At the HSE06 level, CsRbSn2Br6 [R32] (remark: doubtful: the cell and its end members may not have kept one structure) shows a ΔE_mix vs. R-3c CsSnBr3 and R-3c RbSnBr3 of 1.305 meV/atom.